First-principles data

Q: What does TASK on r²SCAN+rVV10 geometries give for a shorted capacitor of wurtzite AlN (0001) on Pt(111) and under Ti-ended TiN(111) (8 cation planes thick, fcc Pt and rock-salt TiN strained to fit the film, abrupt single-domain model) (remark: not checked against measurements; an electrode reconstructed)?
A: The difference in average electron barrier height of the two interfaces (polarization up minus down) is 0.28 eV.

Q: What does LDA on r²SCAN+rVV10 geometries give for a shorted capacitor of polar (Pca21) HfO2 (111) between Ru(0001) electrodes (6 cation planes thick, hcp Ru strained to fit the film, abrupt single-domain model, polarization counted from cubic fluorite, with 1/2 O removed for each outermost cation at its top interface) (remark: not checked against measurements)?
A: The difference in average electron barrier height of the two interfaces (polarization up minus down) is -0.18 eV and the energy difference between the two polarisation directions (upward minus downward) is -0.10 J/m^2.

Q: What does RPBE on r²SCAN+rVV10 geometries give for a wurtzite AlN(0001) film sandwiched between two Pt(111) electrodes under short-circuit boundary conditions (8 cation planes thick, fcc Pt strained to fit the film, abrupt single-domain model, with 1 N removed and 1 O added for each outermost cation at its top interface) (remark: not checked against measurements; an electrode reconstructed)?
A: The difference in average electron barrier height of the two interfaces (polarization up minus down) is -0.96 eV and the energy difference between the two polarisation directions (upward minus downward) is 1.57 J/m^2.

Task: estimate the RPBE on r²SCAN+rVV10 geometries result for a short-circuited Rh(001)/PbZr0.5Ti0.5O3(001)/Rh(001) capacitor with a tetragonal P4mm film (16 cation planes thick, ending in (Zr,Ti)O2 below and PbO above, ordered alloy, fcc Rh strained to fit the film, single domain) (remark: not checked against measurements; the electrode is strained by up to 6.0%; an interface reacted).
Answer: difference in average electron barrier height of the two interfaces (polarization up minus down) 0.34 eV and energy difference between the two polarisation directions (upward minus downward) -1.01 J/m^2